Computed values

| Crystal | Space group | System | Theory | Remark | Result |
|---|---|---|---|---|---|
| ilmenite-type TiSnO3 | R-3 | Al on Ti's site | r²SCAN+rVV10 with HSE06 band edges | - | trap level E_t − E_v (0/-1) 0.01 eV; trap depth E_c − E_t (0/-1) 1.88 eV |
| BaTiF6 | R-3m | F vacancy defect (Vac_F), in the growth that favours it most | r²SCAN with HSE06 band edges | - | E_f(q = +1, E_F = E_VBM) -4.63 eV; E_f(q = 0, E_F = E_VBM) 0.98 eV |
| ordered Mg0.5Cd0.5Te(102) surface | I-42d | MgCdTe2 termination above MgCdTe2, from the bulk band edges | r²SCAN+rVV10 | - | CBM depth below vacuum 3.75 eV |
| IrAl0.75Mg2.25 | P6_3/mmc | random mixed crystal | DFT (r2SCAN) | - | volume per atom 17.5 Å3/atom |
| Mn3Pd5 | Cmmm | dilute P solute | DFT (r2SCAN) | it replaces Mn | solution enthalpy at the solid solubility limit 0.71 eV; solute-induced volume change -3.0 Å³ per solute atom |
| NiTi3S6(10-10) surface | R-3 | NiTi3S6 termination above NiTi3S6 | DFT (r2SCAN) | - | tensile surface stress τ averaged over in-plane directions -0.2 N/m |
| Mg2Si | Fm-3m | interstitial Si (Si_i) | r²SCAN with HSE06 band edges | further charges may be stable | unpaired electron number in the q = +2 state 0.00; unpaired electron number in the q = +1 state 1; unpaired electron number in the q = 0 state 0.00 |
| Hf2Co2Ir2GaAl | P-4m2 | (101) surface, ending in 2 Hf over 2 Ir | DFT (r2SCAN) | - | E_vac − E_F 2.97 eV |